Calculated properties

Task: estimate the r2SCAN result for beryllium in P63/mmc, #194 (under uniaxial tension along [0001], all other stress components relaxed).
Answer: smallest beryllium–beryllium separation at maximum stress between atoms that were neighbours at zero strain 2.23 Å and length of the longest original Be–Be bond at the stress maximum 2.46 Å